First-principles data

the reactant complex of the gas-phase protolysis Ga(CH3)2F + HF → Ga(CH3)F2 + CH4, singlet | ωB97X-D3(BJ) | Ga-C distance (bond that the reaction breaks) 1.95 Å | Ga-C Mayer bond order (bond that the reaction breaks) 1.07 | H-F distance (bond that the reaction breaks) 0.98 Å | H-F Mayer bond order (bond that the reaction breaks) 0.80 | Ga-F distance (bond that the reaction forms) 2.27 Å | Ga-F Mayer bond order (bond that the reaction forms) 0.24
post-reaction complex of the ligand exchange Ga(C₂H₅)₃ + Ga(CH₃)₃ → Ga(C₂H₅)₂(CH₃) + Ga(C₂H₅)(CH₃)₂ in the gas phase, singlet | ωB97X-D3(BJ) | Ga-C distance (longer bond that the reaction forms) 2.18 Å | Ga-C Mayer bond order (longer bond that the reaction forms) 0.57